Simulation summary

Q: What does r2SCAN+D3(BJ) give for LaYCu$_{2}$O$_{4}$ (P$\bar{3}$m1) (remark: without LO-TO splitting)?
A: The highest zone-center phonon is 728 cm-1.

Task: estimate the PET-OMat-S (machine-learned potential) result for TaIr$_{2}$Ga (P4/mmm).
Answer: lowest optical phonon at the zone centre (negative if imaginary) 82.13 cm⁻¹

Task: estimate the rVV10 result for CdSnS$_{3}$ (R$\bar{3}$).
Answer: formation energy -0.5 eV/atom

Task: estimate the DFT-HSE06 result for Ba$_{2}$SrTi$_{3}$O$_{9}$ (P3m1).
Answer: theoretical band gap 3.7 eV

Q: What does AM05 give for CaMgRh$_{2}$C$_{2}$ (Fmmm) (with the lattice vectors of CaMgRh$_{2}$N$_{2}$)?
A: The density of states within about 0.4 eV of the Fermi level is 0.423 states/eV per atom.

Task: estimate the DFT-PBEsol result for BaO$_{2}$ (C2/m) (remark: doubtful: it relaxed to a cell whose proportions differ from the given one's by over 8%).
Answer: elastic Debye temperature 341.8 K

Task: estimate the DFT-PBEsol result for Sr$_{2}$AgAuCo$_{2}$Si$_{4}$ (C222).
Answer: density of states within about 0.2 eV of the Fermi level 0.657 states/eV per atom, spin polarisation near the Fermi level -22.31 %, shear modulus (Hill average) 55.40 GPa, Young's modulus (Hill average) 140.1 GPa, largest spin moment on one atom 0.995 μB and Poisson's ratio (Hill average) 0.264

Task: estimate the DFT-r2SCAN result for TaTiFe$_{4}$ (F$\bar{4}$3m) (remark: doubtful).
Answer: formation energy -0.1 eV/atom